{"compound": "Pb4SeS3", "space_group": "No. 221", "method": "HSE06", "remark": "doubtful: it includes the strain energy of another functional's geometry", "energy relative to the composition-weighted average of PbSe and PbS in their Fm-3m forms [meV atom⁻¹]": 10.47}